- monoclinic HfO2 (P21/c), F on O's site, charge -1, at a 3-fold site of O, C1 symmetry: HSE06 at r2SCAN's lattice average F–Hf bond length over 2 bonds to the defect F 2.210 Å